Computed values

Crystal; Symmetry; Functional; Formation energy per atom [eV/atom]
K2ZnGeCl6; R3; MS-B86bl; -1.35